Formula; Space group; System; Method; Remark; Result
tetragonal Ba2AuO4(001) surface; I4/mmm, No. 139; film 12.9 angstroms in thickness; DFT-r2SCAN; -; surface energy γ 0.55 J m⁻²
trigonal Nb4WC2N3; P3m1, No. 156; -; rev-vdW-DF2; doubtful: it includes the strain energy of another functional's geometry; formation energy -0.76 eV per atom
hexagonal BaAg2Ga3; P6/mmm, No. 191; -; PET-MAD-S 1.6 (machine-learned potential); -; "elastic modulus C44 25.50 GPa; VRH Poisson's ratio 0.306; isotropic aggregate VP 3.589 km s⁻¹; polycrystalline transverse sound velocity 1.898 km s⁻¹; Debye temperature from elastic constants 227.1 K"
Zr3W3N4; C2; (100) surface, 3.9 Å film; MACE-MPA-0 (machine-learned potential); -; surface energy γ 1.70 J m⁻²
tetragonal Ta4Ru3Al(110) surface; P4/mmm, No. 123; film 6.3 angstroms in thickness; DFT-r2SCAN; -; "mean nearest-neighbor separation 2.631 angstrom; slab thickness between the outermost nuclei 4.735 angstrom; minimum atomic pair distance r_min 2.547 angstrom"
GaAl4N5; I4/m; (110) surface, 4.6 Å film; r²SCAN+D4; -; theoretical energy gap 1.92 eV
monoclinic MnFe3Sn2F12; C2, No. 5; -; DFT-PBEsol; -; formation energy -2.02 eV per atom
hexagonal Rb3OI(11-20) surface; P63/mmc, No. 194; film 15.4 angstroms in thickness; DFT-HSE06; -; theoretical energy gap 1.57 eV
triclinic K2MgH4Cr2O10; P-1, No. 2; Cl_O defect (site 2 of 5), 1 in every 20 substituted; TM; doubtful; theoretical maximum bandgap in the neighbourhood of the Fermi energy 2.222 eV
tetragonal La8As5P; I-4, No. 82; neutral V_La defect (3-fold site), calculated in a cell of 28 atoms; DFT-r2SCAN; -; density of electronic states g(E) within roughly 0.4 eV on either side of the Fermi level 0.769 states/eV per atom
tetragonal HfNb2VC4; I4/mmm, No. 139; -; rev-vdW-DF2; doubtful: it includes the strain energy of another functional's geometry; formation energy -0.70 eV per atom
Mg3Sn2ZnO6; Pm; N substituting for O (next to 1 Mg and 3 Sn), 1 in 24; DFT (LDA); doubtful: the moment doesn't fit the electron count, so bands are partly filled on this k-mesh; "net magnetic moment of the simulation cell (spin only) 0.778 μ_B; maximum local spin moment 0.295 μ_B"
cubic CaAlF6(001) surface; Fm-3m, No. 225; film 8.1 angstroms in thickness; SevenNet-0 (machine-learned potential); -; surface energy γ 0.18 J m⁻²
VMoNbS6; -; neutral Vac_S defect (next to 1 Mo and 2 Nb) in a sheet, calculated in a cell of 27 atoms; DFT-HSE06; doubtful; ionization potential (IP) 6.25 eV
Ta2S; -; sheet; DFT-r2SCAN; -; work function Φ 3.90 eV
orthorhombic Sr4SiGe3; Pmm2, No. 25; As_Ge defect (site 3 of 3), 1 in every 12 substituted; SG4; -; density of electronic states g(E) within roughly 0.4 eV on either side of the Fermi level 0.461 states/eV per atom
TiIr2Ga; P4/mmm; Sn substituting for Ga, 1 in 8; r²SCAN-L; -; density of electronic states g(E) within roughly 0.4 eV on either side of the Fermi level 0.586 states/eV per atom
tetragonal Hf5Rh4Zn; P4/mmm, No. 123; -; DFT-PBEsol; -; density of electronic states g(E) within roughly 0.2 eV on either side of the Fermi level 0.698 states/eV per atom
trigonal LiRhSe2; P-3m1, No. 164; neutral Rh_i defect, calculated in a cell of 36 atoms; DFT-r2SCAN; -; maximum host-atom displacement 0.339 angstrom
WPd4; I4/m; (001) surface, 5.7 Å film; DFT-r2SCAN; -; surface energy γ 2.25 J m⁻²
monoclinic Cu3Au2Sn; C2, No. 5; -; r²SCAN+SOC; -; volume per atom 15.3 Å³/atom
Ta3Mo; P21/m; (010) surface, 4.6 Å film; r²SCAN+D3(BJ)+SOC; -; work function Φ 4.63 eV
Ru3Rh; Imm2; (100) surface, 4.0 Å film; MACE-MPA-0 (machine-learned potential); -; surface energy γ 2.95 J m⁻²
tetragonal Pb8Te(001) surface; I4/mmm, No. 139; film 10.0 angstroms in thickness; DFT-HSE06; doubtful: it includes the strain energy of another functional's geometry; surface energy γ 0.27 J m⁻²